Simulation summary

formula; symmetry; system; functional; result; expt.
Ca2CuO3 (dicalcium cuprate); Immm, #71; -; r2SCAN-L; near-Fermi-level density of states (DOS, window half-width ≈ 0.4 eV) 0.133 states/eV per atom; -
ZnSiO3 (zinc metasilicate); Pnc2, #30; -; SevenNet-l3i5+D3(BJ) (machine-learned potential); heat of formation -2.06 eV/atom; ZnSiO3 (phase not stated): formation enthalpy -306.95 kcal/mol (298 K)
ZnIrSr2; R3m, #160; neutral iridium-on-zinc antisite defect (Ir_Zn), 28-site supercell, all Δμ = 0 relative to the elemental phases; PBEsol; formation enthalpy 0.35 eV; -
Ru2NaRb3O8; P-3m1, #164; neutral sodium interstitial (Na_i), 28-site supercell; r2SCAN+rVV10; "calculated maximum bandgap in the neighbourhood of the Fermi energy 0.325 eV; calculated HOMO-LUMO gap 0.244 eV"; -